1. hydroxyl-covered monoclinic HfO₂(-111) with OH densities of 2.3 nm⁻² (terminal) and 2.3 nm⁻² (bridging), F atom (bonded to Si, and to Hf of the surface) of intact adsorbed SiF2, areal coverage of 0.76 per square nanometer: PBEsol ΔSCF on r2SCAN+rVV10 geometries (remark: not checked against measurements) EB(F 1s) − EB(F 1s, F bonded to Si in SiF₂ gas) -2.02 eV